Calculations on Ta substituting for B in c-boron nitride (1E20 defects/cc, defect charge +2, free-carrier scattering off) with PBEsol (partly with r2SCAN force constants) + T-matrix and Boltzmann transport (remark: the same calculation in r2SCAN missed its lab check on dopants that give free carriers; the defect's scattering is probably a little low; from a small supercell, whose images affect the defect strongly) yield a lattice thermal conductivity suppression (1 − κL/κL,0) at room temperature of 71 % and an excess thermal resistivity at room temperature of 2.9 m K/kW.
Calculations on Be-doped rock-salt MgO (4 Be replacing Mg in 16 formula units) (0% biaxially strained (001) film modeled by one SQS, P1 space group, pseudocubic axes chosen so that a ≤ b) with r2SCAN+rVV10 (remark: not checked against measurements; includes local shifts around the defects) yield an average Mg polar off-centering along a of 0.045 Å, an average polar displacement of Mg along b of 0.050 Å, a c component of the average Mg polar displacement of 0.073 Å and an ionic polarization calculated from formal charges of 51.8 μC/cm².
With r2SCAN ΔSCF on HSE06 geometries, we obtain for an O atom (bonded to 2 Si at 1.61 to 1.63 Å with an angle of 137°; 3.0 Å into the amorphous SiO2 from the SiO2/HfO2 interface nearest the channel's lower face) in a stack of HfO2/SiO2 on Si(001) (model 2) (remark: atoms' shifts narrowly missed their lab check; one small model of the interface) a ΔEB(O 1s) relative to the average inside the amorphous SiO2 on the upper channel face of -0.50 eV.
With HSE06 ΔSCF on r2SCAN+rVV10 geometries, we obtain for a surface Al atom (bonded to 3 O, and to I of the adsorbate; 0.5 Å above the adsorbate-free surface's top heavy atom) beside reacted TiI4 (split into I3Ti (on Al and O) and I (on Al)) on pristine α-Al2O3(0001) (θ = 0.73 nm⁻²) (remark: its lab check passed, but had no case like this; its calibration, in a metal, may not carry over; other products may be lower) an Al 2p3/2 BE (vs. E_vac of the adsorbate-free surface, one-point calibration to experiment) of 77.69 eV.
Calculations on Si(OEt)4 adsorbed on bare amorphous InGaZnO4 (coverage 0.86 × 10¹⁴ cm⁻², molecular state) with r2SCAN+rVV10 (remark: one small patch, and a learned potential made the glass; at best metastable, as a reacted form is lower in r2SCAN+rVV10) yield a Bader charge on the adsorbate (net, positive for electron loss) of 0.18 e and a shift in the local vacuum level above the surface upon adsorption of -1.06 eV.
Calculations on Si(100)-(2×1) with one NH2 and one H on each dimer (NH2 all on the same side of the row) and adsorbed N2O (coverage 0.85 × 10¹⁴ cm⁻², molecular state) with r2SCAN+rVV10 (remark: at best metastable, as a reacted form is lower in r2SCAN+rVV10) yield a shortest adsorbate-surface N(ads)···H(surf) contact (non-bonded) of 2.56 Å, a maximum change in N–O bond length upon adsorption of -0.003 Å and a largest change in d(N–N) from the free to the adsorbed molecule of 0.000 Å.
With scalar-relativistic r2SCAN, we obtain for a pair of neutral K and Ga atoms in vacuum (lowest-lying state found, rV(r)/(Z_1Z_2) in atomic units) (remark: not checked against measurements) a ratio of the interatomic potential to the unscreened nuclear Coulomb repulsion at 1.1 Å of 0.00830, a ratio of the interatomic potential to the unscreened nuclear Coulomb repulsion at 1.2 Å of 0.00611, a ratio of the interatomic potential to the unscreened nuclear Coulomb repulsion at 1.3 Å of 0.00449, a ratio of the interatomic potential to the unscreened nuclear Coulomb repulsion at 1.4 Å of 0.00332, a ratio of the interatomic potential to the unscreened nuclear Coulomb repulsion at 1.5 Å of 0.00247 and a ratio of the interatomic potential to the unscreened nuclear Coulomb repulsion at 1.6 Å of 0.00185.
With transition-state theory on optB88-vdW//r2SCAN+rVV10 (no better than guessing on published processes), we obtain for the initial uptake of tetraisopropoxohafnium after the inhibitor bis(dimethylamino)dimethylsilane (100 Pa; a layer with a one-molecule gap in each cell wherever it stays) on W(110) (bare) against a-Si3N4 terminated by NH2 at 4.3 per nm² and NH at 4.3 per nm² (precursor pressure of 10 Pa) (remark: r2SCAN+rVV10 missed its lab check on sticking probabilities; first steps on ideal surfaces, not a film's selectivity; one patch of a glass that a learned potential made; the slab has a lower form; this approach missed its lab check on selectivity; uptake on W(110) may be too high) a log10 uptake rate on W(110) minus log10 uptake rate on Si3N4 at 150 °C of 0.0, a log10 uptake rate on W(110) minus log10 uptake rate on Si3N4 at 250 °C of 0.0 and a log10 uptake rate on W(110) minus log10 uptake rate on Si3N4 at 350 °C of 0.2.
With DFT-PBEsol, we obtain for interstitial H at the coincidence interface of C54 TiSi2(001) with Si-terminated 3C-SiC(111) (one solute atom in 0.59 nm², cells matched 3:7 at the surfaces, in-plane twist 10.7°, SiC strains 1.6% and 1%, abc setting ordered shortest to longest) (remark: the same calculation in r2SCAN missed its lab check; an idealized interface, with no sites tried inside the SiC; includes a transfer of charge that parted faces wouldn't have) a Rice-Wang change in work of separation per solute atom, solute on the SiC fracture surface (negative if embrittling) of -1.60 eV.
Calculations on the gas-phase dissociative electron attachment e⁻ + Ge(OH)(OtBu) → Ge(OtBu)⁻ + OH with B2GP-PLYP-D3(BJ)//ωB97X-D3(BJ) (remark: not checked against measurements) yield a thermodynamic energy threshold E_thr at 0 K of 3.91 eV.
Calculations on a C atom (in C5H5Mg; bonded to H and 2 C; one of 3 alike) of the adsorbed product of the step N-H* + MgCp2 → N-Mg(C5H5)* + CpH on β-Si3N4(0001) with 6.0 NH2 and 6.0 NH per nm² (coverage 0.67 per nm²) with r2SCAN ΔSCF on r2SCAN+rVV10 geometries (remark: not checked against measurements; the product may have lower forms) yield a C 1s binding energy shift relative to C bonded to H, 2 C and Mg in gas-phase MgCp2 of -2.32 eV, an initial-state part of the C 1s shift (relative to C bonded to H, 2 C and Mg in gaseous MgCp2) of -1.35 eV and a final-state (screening) part of the C 1s shift (relative to C bonded to H, 2 C and Mg in gaseous MgCp2) of -0.97 eV.
Calculations on Mg substituting for Si in 4H-carborundum (4H polytype, charge +1, spin 3/2, on the quasi-cubic site of Si, about C3v symmetry, nucleus: Mg with 4 C at 2.11 to 2.16 Å, part of the defect, 2.11 Å from the atom with the most spin) with DFT-HSE06 (remark: the isotropic part lacks core polarization) yield a principal value of A(²⁵Mg) with the lowest magnitude of 11.4 MHz, a ²⁵Mg HFC principal component Aii (middle in magnitude) of 11.4 MHz and a ²⁵Mg principal hyperfine coupling constant of largest magnitude of 11.6 MHz.
Calculations on the initial uptake of tricarbonyl(trimethylenemethane)ruthenium with no inhibitor on a-WO3 vs. a-SiO2 substrate pair (the former modeling W native oxide with 4.1 OH/nm², the latter with 4.1 OH/nm²) (precursor pressure of 10 Pa) with transition-state theory on HSE06-D3(BJ)//r2SCAN+rVV10 (no better than guessing on published processes) (remark: r2SCAN+rVV10 missed its lab check on sticking probabilities; first steps on ideal surfaces, not a film's selectivity; one patch of a glass that a learned potential made; the reference surface relaxed to a lower form; the slab has a lower form; this approach missed its lab check on selectivity) yield a base-10 logarithm of the oxidized-W-to-SiO2 uptake rate ratio at 150 °C of 0.2.
With RPBE//rev-vdW-DF2, we obtain for the reaction Ru(C2H5)Cp(CO)2* → Ru(cyclo[CCHCHCHCH])(C2H5)(CO)2* + H* on Ru(0001) precovered with 5.0 O per nm² (in-plane cell area 1.59 nm²) (remark: the reactant is unbound in this method, so this means little) a forward activation barrier from the adsorbed reactant of 0.69 eV.
With rev-vdW-DF2//r2SCAN+rVV10, we obtain for ZrCp(NMe2)3 adsorbed on bare monoclinic ZrO2(-111) (coverage 0.75 × 10¹⁴ cm⁻², molecular state) (remark: not checked against measurements) a binding energy to the surface (negative if bound) of -2.14 eV.
Calculations on the aqueous cleavage of the Si-O bond of SiH2(SiH3)-OH (a cluster model of silicon) by HF with H3O⁺ (3 further explicit waters, etchant at 1 mol/L, its parts already together, associative path) with LC-ωPBE-D3(BJ)/SMD//B3LYP-D4 (remark: this method missed its lab check) yield a Gibbs energy change ΔG for forming the prereaction complex from the separated reactants at 25 °C of 28.4 kJ mol⁻¹, a first transition-state Gibbs energy referenced to infinitely separated reactants (silicon–fluorine bond formation and 2 hydrogen transfers, 25 °C) of 45.9 kJ mol⁻¹, a ΔG of the adduct intermediate with respect to the separate reactants at 25 °C of 15.7 kJ mol⁻¹ and a Gibbs free energy of the product complex relative to the separated reactants at 25 °C of 5.6 kJ mol⁻¹.
With DFT-r2SCAN, we obtain for a C–K defect pair (C_Si–K_i) in low quartz (silicon(IV) oxide) (charge +1, C1 symmetry, local vibrational mode: the highest of 4) (remark: its lab check passed, but had no case like this; may depend on the cell's size and k-points; may lie within the host's longitudinal optical band) a ν_harm of 1256 cm-1 and a harmonic frequency with ¹³C substituted for ¹²C at the defect C atom of 1242 cm-1.
With RPBE, we obtain for Sn segregant at the Al-terminated Cu(111)/α-Al2O3(0001) coincidence interface (0.72 nm² of interface per solute atom, surface cell ratio 13:4, relative rotation 13.9°, residual Al2O3 strain -4.2% / -4.2%) (remark: not checked against measurements; an idealized interface, with no sites tried inside the Al2O3; the cell's two interfaces act on each other across the thin layer) a segregation energy at the most stable site, relative to a substitutional site in bulk Cu (negative = favorable segregation) of -0.67 eV.
With DFT-r2SCAN, we obtain for an O atom (bonded to 1 In, 1 Ga and 1 Zn; 2.54 Å from the defect) at an O vacancy holding two H (charge +2; as one H on metal and a hydroxyl; the missing O was bonded to 2 In, 1 Ga and 1 Zn; nearest metals Ga at 1.7 Å, In at 2.2 Å, Zn at 2.6 Å, In at 2.7 Å and Ga at 3.7 Å) in amorphous In-Ga-Zn-O (In:Ga:Zn = 1:3:2) (remark: not checked against measurements; a learned potential made the glass; without the cell's charged background, about 0.2 eV higher per unit of positive charge; with the core hole its sign may differ) an initial-state ΔBE(O 1s) vs. the O mean in the defect-free film of 0.27 eV and a ΔEB(O 1s, initial state) with respect to the same site in the defect-free cell of 0.32 eV.
With ωB97M(2)//PBE0-D3(BJ), we obtain for the gas-phase reaction Bi(vinyl)Cl2 → BiCl2 + vinyl (remark: not checked against measurements) a bond dissociation enthalpy, ΔH_298 of 241.4 kJ mol⁻¹.
With DFT-HSE06, we obtain for substitutional F at the O site in a-InGaZnO with In:Ga:Zn = 2:1:3 (on a fourfold-coordinated O site with Zn (1.98, 2.08 Å) and In (2.17, 2.22 Å) neighbors in the defect-free host) (remark: a learned potential made the glass; not checked against measurements; one site in one model; in a larger cell the conduction band may take its electrons) a (1+/1-) defect level below the bottom of the conduction band of -1.18 eV.
Calculations on the aqueous oxidation of the Si-Si bond of SiH(OH)-SiH2 in the ring SiH(OH)(SiH2)3 (a cluster model of amorphous silicon) by peracetic acid (with 3 extra water molecules treated explicitly, 1 mol L⁻¹ etchant, oxidation via a multistep mechanism) with r2SCAN-D4/SMD//B3LYP-D4 (remark: this method missed its lab check; the change with temperature is unreliable) yield a decadic logarithm of the Eyring–Polanyi rate per bond in s⁻¹ at 80 °C with etchant at 1 mol dm⁻³ of 4.4.
Calculations on bulk InAs (F-43m) in which C substitutes for 6.25% of the As (N_C = 1.1×10²¹ cm⁻³) (neutral dopants in a periodic supercell, lattice constants fixed at the undoped r2SCAN+rVV10 values, without SOC) with HSE06 on r2SCAN geometries (remark: this method missed its lab check) yield a calculated change in the gap between the host-like VBM and CBM on doping of -0.182 eV.
Calculations on Al on Ru's site in RuSi [Pm-3m] with RPBE + defect scattering theory (remark: not checked against measurements) yield a dilute-limit defect resistivity per at.% of 3.63 μΩ cm per at.%.